Calculated properties

## (001) FeRu surface [Fd-3m, #227], 3.7 Å film
GGA-PBEsol results
remark: not the ground state
DOS within ~0.2 eV of E_F: 1.427 states/eV per atom
spin polarisation in the vicinity of the Fermi level: -3.08 %
largest local magnetic moment (spin contribution): 2.528 μ_B

## (110) PbCl2 surface [Fm-3m, #225], 12.2 Å film
HSE06 hybrid DFT results
EA: 3.0 eV

## K9Te3HF2 [P-3m1, #164]
PET-MAD-S 1.6 (machine-learned potential) results
mean atomic volume: 29 Å³/atom

## (001) baddeleyite TiO2 surface, 12.3 Å film
HSE06 hybrid DFT results
EA: 4.4 eV
measured: TiO2 (phase not stated): electron affinity 3.9 eV